First-principles data

- ZrCuSi2 in P4/nmm: DFT (r2SCAN) volume per atom 15.5 Å³ per atom
- tetragonal InTe in I4/mcm: DFT (r2SCAN) formation enthalpy -0.39 eV per atom; vs lab value: formation enthalpy -17.2 kcal/mol (298 K)
- Fe3O4F in P-1: r²SCAN+U ρ 4.57 g cm⁻³, signed distance to the hull of all other phases (positive above) 65 meV per atom
- RbHg2F3 in P4/mmm: hybrid DFT (HSE06) volume per atom 22.3 Å³ per atom
- MnPt in P4/mmm: DFT (r2SCAN) total magnetic moment per atom 0.00 μB/atom
- ScCrFeB6 in Pmma: DFT (PBE) maximum magnetic moment on an individual atom 1.06 Bohr magnetons, saturation magnetization 0.00 T, absolute value of the spin polarization at E_F 0.0 %, FM stabilisation energy against the most favourable competing order -17 meV per magnetic atom
- SrPtSi3 in I4mm: DFT (r2SCAN) ρ 6.59 g cm⁻³, signed distance to the hull of all other phases (positive above) -33 meV per atom, E_coh 4.99 eV per atom, N(E_F) 0.30 per eV per atom
- AuGaSe2 in Cc: r²SCAN+rVV10 computed energy gap 1.37 eV
- K4TiMn2As4 in I-42m: r²SCANh computed smallest direct gap 1.44 eV, ρ 3.36 g cm⁻³
- KAsSeS in Cm: rev-vdW-DF2 ρ 3.33 g cm⁻³, signed distance to the hull of all other phases (positive above) 16 meV per atom
- Ag2AuIn5Bi in I-4m2: DFT (PBEsol) average linear CTE at room temperature from full quasi-harmonic PBEsol calculations 20.9 10⁻⁶/K, fraction of the positive expansion contribution compensated by NTE modes (mode Grüneisen parameter γ_i < 0) at room temperature, calculated with PBEsol 0.0 %
- K6Na2OSe in Fm-3m: DFT (r2SCAN) formation enthalpy -0.64 eV per atom
- RbFeO2 in P41212: r²SCAN+U formation enthalpy -1.77 eV per atom
- LiInS2 in R-3m: DFT (r2SCAN) ρ 4.10 g cm⁻³, signed distance to the hull of all other phases (positive above) 39 meV per atom, E_coh 3.57 eV per atom; vs lab value: LiInS2 (orthorhombic, Pna21): density 3.54 g/cm³
- Zn2(NH3)H(BH4)2(NH2) in P1: DFT (PBE) volume per atom 12.2 Å³ per atom
- RbMn2CrO6 in C2/m: DFT (r2SCAN) maximum magnetic moment on an individual atom 2.50 Bohr magnetons, saturation magnetization 0.00 T, absolute value of the spin polarization at E_F 0.0 %, FM stabilisation energy against the most favourable competing order -30 meV per magnetic atom
- Yb2Ni7 in R-3m: DFT (r2SCAN) (remark: the magnetic order is undecided) total magnetic moment per atom 0.36 μB/atom
- OsBP5 in Pc: DFT (r2SCAN) volume per atom 14.5 Å³ per atom
- TiCoH5 in P4/mmm: DFT (r2SCAN) maximum magnetic moment on an individual atom 1.42 Bohr magnetons, saturation magnetization 0.00 T, absolute value of the spin polarization at E_F 0.0 %, FM stabilisation energy against the most favourable competing order -88 meV per magnetic atom
- K2VBr2F4 in I4/mmm: DFT (r2SCAN) total magnetic moment per atom 0.11 μB/atom
- RuMoBr6 in Pmm2: r²SCAN+U+rVV10 ρ 5.01 g cm⁻³, signed distance to the hull of all other phases (positive above) 31 meV per atom
- AuV2F3 in I4/mmm: r²SCAN+U current spin polarization P (maximized over direction) 0.0 %, maximal altermagnetic spin-splitting energy 0.00 eV, average AM spin splitting 0.000 eV, energy of the lowest non-altermagnetic order relative to the lowest altermagnetic order -1.4 meV per magnetic atom
- ordered Zr0.25Ti0.75Fe2 in P-4m2: DFT (r2SCAN) volume per atom 13.7 Å³ per atom
- BaNbF7 in Amm2: the learned potential PET-MAD, at its own relaxed structure and not DFT's equilibrium volume predicted by a machine-learned interatomic potential 14.37 Å³ per atom, MLIP formation energy (MLIP-relaxed structures) -3.725 eV per atom, ΔE_MLIP vs. competing phases (all phases MLIP-relaxed) 37 meV per atom